Simulation summary

- SiO2(101) (α-cristobalite, 4.9 single silanols/nm²), band of the antisymmetric deformation of CH3 bonded to Si (6 modes per cell) at the reacting site before the step O-SiMe3* + BCl3 → O-BCl2* + SiMe3Cl (earlier: SiMe3(NMe2) binds at O-H and loses NMe2 as HNMe2), 1.6 nm² cell: PBEsol (remark: such values missed their lab check in r2SCAN+rVV10) harmonic wavenumber (intensity-weighted mean) 1389 cm-1